Q: What does r2SCAN+rVV10 give for a C atom (in C10H9Co2O4; bonded to 2 C and 2 Co) of reacted dicobalt hexacarbonyl tert-butylacetylene (split into C10H9Co2O4 (on Ir), 2 × CO (on Ir) and H (on Ir)) on adsorbate-free Ir(111) (coverage 0.63 per nm²) (remark: other products may be lower)?
A: The shortest C–C bond is 1.41 Å, the longest C-C bond distance is 1.53 Å, the r(C-Co) is 1.98 Å and the z − z(top heavy atom of the adsorbate-free surface) is 2.7 Å.